Simulation summary

crystal; symmetry; functional; result
V7CrB8P4; P-6m2, no. 187; r2SCAN+rVV10; "D_calc 5.31 g/cm3; energy above the lowest-energy combination of other phases 16 meV/atom; E_coh 5.94 eV per atom; electronic DOS g(EF) 0.48 per eV per atom"
TlZr3Se4; P-6m2; GGA-PBEsol; "D_calc 7.21 g/cm3; electronic DOS g(EF) 0.66 per eV per atom"
KBaBi; P6_3/mmc, no. 194; r2SCAN+rVV10; "D_calc 5.34 g/cm3; energy above the lowest-energy combination of other phases -62 meV/atom; E_coh 2.84 eV per atom"
filled β-Mn-type Mo3Re2C; -; r²SCAN; "D_calc 13.59 g/cm3; energy above the lowest-energy combination of other phases 82 meV/atom; E_coh 6.59 eV per atom; electronic DOS g(EF) 0.80 per eV per atom"